Computed values

Calculations on arsenic at the sulfur position in ordered CdS0.5Se0.5 [P4/mmm, No. 123] (with 25% arsenic) with PBEsol yield an a of 3.929 Å, a unit-cell edge length c of 5.532 Å, a mean distance between the dopant and its 6 nearest neighbours of 2.793 Å and a volume change per atom of 1.267 %.
Calculations on hydrogen at the oxygen position (site 3 of 3) in alpha-CdSO4 [Pmn21, No. 31] (1 of 16 replaced) with PBEsol yield an a of 6.556 Å, a b lattice parameter of 4.797 Å, a unit-cell edge length c of 4.816 Å, a mean distance between the dopant and the closest atom of 1.564 Å and a volume change per atom of 2.882 %.
Calculations on hafnium at the zirconium position (site 2 of 2) in ordered Zr1.5Ti0.5N [Amm2, No. 38] (1 of 12 replaced) with PBE yield an a of 3.240 Å, a b lattice parameter of 7.665 Å, a unit-cell edge length c of 7.349 Å, a mean distance between the dopant and its 3 nearest neighbours of 2.239 Å and a volume change per atom of -0.250 %.
Calculations on IrCo3Ru2 [P-3m1, No. 164] with PBEsol yield an a of 2.615 Å, a unit-cell edge length c of 12.40 Å, a D_calc of 12.91 g/cm^3, a mean distance to the closest neighbouring atom of 2.509 Å and a minimum nearest-neighbour distance of 2.442 Å.
With PBE+D3(BJ), we obtain for ordered In0.5Ga0.5Se [Cm, No. 8] an a of 16.45 Å, a b lattice parameter of 3.899 Å, a unit-cell edge length c of 6.794 Å, a D_calc of 5.275 g/cm^3, a mean distance to the closest neighbouring atom of 2.534 Å and a conventional unit cell angle β of 98.24 degrees.
With r2SCAN, we obtain for vanadium at the tungsten position in WReO6 [Fm-3m, No. 225] (1 of 4 replaced) an a of 7.540 Å, a mean distance between the dopant and its 6 nearest neighbours of 1.897 Å and a volume change per atom of -1.239 %.
Calculations on a thin (11-20)-oriented layer of ordered Mg0.5Zn0.5O (~8 Å thick ({110} of the parent cubic lattice)) with PBEsol yield an a of 5.559 Å, a b lattice parameter of 5.602 Å, a mean distance to the closest neighbouring atom of 1.918 Å and a thickness between the outermost atoms of 6.456 Å.
With r2SCAN, we obtain for MnZn4Se5 [Cm, No. 8] an a of 6.987 Å, a b lattice parameter of 4.034 Å and a unit-cell edge length c of 16.70 Å.
Calculations on wurtzite MgTe with PBEsol yield an a of 4.559 Å, a unit-cell edge length c of 7.408 Å, a D_calc of 3.784 g/cm^3, a mean distance to the closest neighbouring atom of 2.786 Å and a minimum nearest-neighbour distance of 2.786 Å. In the lab, it shows a = 4.53, c = 7.35 Å (wurtzite) and a density of 3.85 g/cm³ (wurtzite).
With PBEsol, we obtain for RuO2 [P42/mnm, No. 136] an a of 4.466 Å, a unit-cell edge length c of 3.094 Å, a D_calc of 7.160 g/cm^3, a mean distance to the closest neighbouring atom of 1.934 Å and a minimum nearest-neighbour distance of 1.934 Å. Experiment gives it a = 4.51, c = 3.11 Å (tetragonal) and a density of 6.97 g/cm³ (tetragonal, relative density).
With r2SCAN, we obtain for Hf4Ti3N7 [R-3m, No. 166] an a of 3.129 Å and a unit-cell edge length c of 53.17 Å.
With r2SCAN, we obtain for Sb substituting for Ir in WIrO4 [I41md] (25% Sb) an a of 6.561 Å, a unit-cell edge length c of 6.376 Å, a mean distance between the dopant and its 6 nearest neighbours of 2.155 Å and a volume change per atom of 3.314 %.